DFT results

gaseous Mo(GeH3O)(OH)Cl2 by ωB97M-V//ωB97X-D3(BJ) (remark: the singlet is spin-contaminated, so the true gap may be twice this) → singlet–triplet splitting E(S) − E(T) 34.0 kJ mol⁻¹
gaseous Ru(SiHCl2)Cl3 by PW6B95-D3(BJ)//ωB97X-D3(BJ) → singlet–triplet splitting E(S) − E(T) 1.0 kJ mol⁻¹
gaseous IrH(CH3O)Cl3 by PBE0-D3(BJ)//ωB97X-D3(BJ) (remark: the singlet is spin-contaminated, so the true gap may be twice this; strong spin-orbit coupling is left out) → singlet–triplet splitting E(S) − E(T) 15.7 kJ mol⁻¹
gaseous Pt(CH3CH(CH3)O)F5 by PBE0-D3(BJ)//ωB97X-D3(BJ) (remark: the singlet is spin-contaminated, so the true gap may be twice this; a species has a lower, rearranged form; strong spin-orbit coupling is left out) → singlet–triplet splitting E(S) − E(T) 2.9 kJ mol⁻¹
gaseous RhOCl(PF3)2 by PW6B95-D3(BJ)//ωB97X-D3(BJ) (remark: the singlet is spin-contaminated, so the true gap may be twice this; a species has a lower, rearranged form) → singlet–triplet splitting E(S) − E(T) 29.1 kJ mol⁻¹
gaseous Pt(NH2)F5 by r2SCAN-D4//ωB97X-D3(BJ) (remark: the singlet is spin-contaminated, so the true gap may be twice this; strong spin-orbit coupling is left out) → singlet–triplet splitting E(S) − E(T) 6.9 kJ mol⁻¹
gaseous Rh(CH3C(O)O)Cl2 by PW6B95-D3(BJ)//ωB97X-D3(BJ) → singlet–triplet splitting E(S) − E(T) 17.0 kJ mol⁻¹
gaseous Mo(SiH3)CpCl2 by ωB97M-V//ωB97X-D3(BJ) (remark: the singlet is spin-contaminated, so the true gap may be twice this) → singlet–triplet splitting E(S) − E(T) 12.9 kJ mol⁻¹
gaseous Ni(SiCl3)Cp by PW6B95-D3(BJ)//ωB97X-D3(BJ) (remark: a ground state's spin is unsure) → singlet–triplet splitting E(S) − E(T) -1.2 kJ mol⁻¹